compound  space group  case  functional  formation energy [eV]
Ga$_{6}$P$_{3}$As$_{2}$Sb  Pm, #6  neutral F in an interstitial position, 24-atom supercell, referenced to the pure elements  SevenNet-l3i5 (machine-learned potential)  -1.88